PBEsol predicts that Pb replacing In (PbIn) in Al5AsInN5 [P3m1, #156] (1 in 4) has a density of states within about 0.4 eV of the Fermi level of 0.095 states/eV per atom.
r2SCAN predicts that a neutral Ag vacancy (VAg) (next to 10 Ag and 2 Pd) in Ag8Pd [I4/mmm, #139] (27-atom cell) has a density of states within about 0.4 eV of the Fermi level of 0.240 states/eV per atom.
PBEsol gives neutral As on the Fe site (AsFe) in As2FeZr [P4/nmm, #129] (32-atom cell) a density of states within about 0.4 eV of the Fermi level of 0.660 states/eV per atom.
HSE12s predicts that NiSi8Ti4Zr3 [Pm, #6] (remark: doubtful: the average over energy may be far from the value at the Fermi level itself, and can even change the other way) has a density of states within about 0.4 eV of the Fermi level of 0.337 states/eV per atom.
SG4 predicts that CoPt3Se8 [R-3m] has a density of states within about 0.4 eV of the Fermi level of 0.408 states/eV per atom.
PBEsol predicts that Ir8O15Si [R3, #146] (close pair) has a density of states within about 0.4 eV of the Fermi level of 0.577 states/eV per atom.
HSE06 predicts that a neutral Ge interstitial in SnGe2Si5 [P3m1] (48-atom cell) has a density of states within about 0.4 eV of the Fermi level of 0.177 states/eV per atom.
r2SCAN predicts that Au replacing Nb (AuNb) in D022 niobium trialuminide (1 in 9) has a density of states within about 0.4 eV of the Fermi level of 0.196 states/eV per atom.